Simulation summary

crystal  system  functional  remark  equilibrium charge state for EF = E_VBM of a-In2O3 [e]  q(EF = E_CBM), a-In2O3 [e]
O vacancy with added NH near the interface of amorphous HfO2 on amorphous In2O3  1.3 Å into the a-In2O3 from interface 1  r2SCAN meta-GGA  one site in one model; shallow levels aren't counted; the passivant doesn't stay bonded at the defect; includes a wider rearrangement of the stack  4  0.00